the reaction WH2Cp2(g) + 4 CH3OH(g) → W(s) + 5 C2H4(g) + 4 HCHO(g) was studied in ωB97M-V with measured sublimation enthalpies (remark: this method missed its lab check), where its ΔrH(298 K) equals 3.60 eV.